First-principles data

| Compound | Space group | Functional | Excess enthalpy over a mechanical mixture of Fm3̄m PdIn₂ and Fm3̄m NiIn₂ [meV/atom] |
|---|---|---|---|
| NiPd₃In₈ | Pm3̄m | SCAN+rVV10 | 2.889 |